DFT results

Y6SeO12 in R-3, No. 148; DFT (r2SCAN); volume: 13 Å³ per atom
LiSrFeF6 in P21/c, No. 14, at 300 K; r2SCAN+U; cubic forces at classical thermal displacements percent of harmonic: 21; four phonon percent of heat carrying phonons scattering: 11; tunnelling percent of conductivity: 35